Co2MnSi (Fm-3m) (fixed MnRh2Si cell) was studied in DFT (LDA), where its DOS near E_F (about ±0.2 eV) equals 0.379 states/eV per atom, its mean Fermi speed equals 4.377 10⁵ m/s, its spin polarization around the Fermi energy equals 92.01 % and its largest single-site spin moment (m_max) equals 2.985 μB. In the lab, unstrained Co2MnSi (Heusler, Fm-3m) shows an ordered moment of 3.57 μB (for Mn).

Within DFT (r2SCAN), ZnCoRhTa (F-43m) ((110) plane strained biaxially by +3.6%, remaining dimensions unchanged) is found to have a DOS near E_F (about ±0.2 eV) of 0.448 states/eV per atom, a mean Fermi speed of 2.996 10⁵ m/s, a spin polarization around the Fermi energy of 79.20 % and a largest single-site spin moment (m_max) of 1.422 μB.